Calculated properties

compound  symmetry  case  theory  remark  result
ZnTe  F-43m  perfect screw dislocation, Burgers vector 1/2⟨110⟩, line along ⟨110⟩, lowest core structure found, dipole array with cores 21 Å apart  HSE06 on r2SCAN geometries  this method missed its lab check  topmost filled level measured from the top of the bulk valence band, at a bulk gap of 2.24 eV 0.13 eV; energy of the lowest empty state with respect to the top of the bulk valence band, at a bulk energy gap of 2.24 eV 2.12 eV
clean tungsten (110) surface  -  reaction RuCpEt(CO)2 → Ru(C5H5)Et(CO)* + CO* (RuCpEt(CO)2 = dicarbonyl(cyclopentadienyl)(ethyl)ruthenium), lateral cell area: 1.13 nm²  r2SCAN+rVV10  this method missed its lab check on barriers; a higher saddle may lie on the way; an unconfirmed saddle  ΔE‡ (from the adsorbed state) 0.25 eV; transition-state energy relative to the separated reactants -4.26 eV
Ne + S system (two neutral atoms in free space)  -  lowest electronic state identified  scalar-relativistic r2SCAN  -  highest occupied molecular orbital (HOMO) energy at r = 0.8 Å -4.66 eV; highest occupied molecular orbital (HOMO) energy at r = 0.9 Å -4.64 eV; highest occupied molecular orbital (HOMO) energy at r = 1 Å -4.76 eV; highest occupied molecular orbital (HOMO) energy at r = 1.1 Å -4.96 eV; highest occupied molecular orbital (HOMO) energy at r = 1.2 Å -5.19 eV; highest occupied molecular orbital (HOMO) energy at r = 1.3 Å -5.42 eV
gas-phase reaction GaEt3 → GaHEt2 + C2H4  -  -  transition-state theory on r2SCAN-D4//PBE0-D3(BJ)  not checked against measurements  log10 of the high-pressure-limit unimolecular rate constant k∞ in s⁻¹ at 200 °C -1.5; log10 of the high-pressure-limit unimolecular rate constant k∞ in s⁻¹ at 300 °C 1.0; log10 of the high-pressure-limit unimolecular rate constant k∞ in s⁻¹ at 400 °C 2.8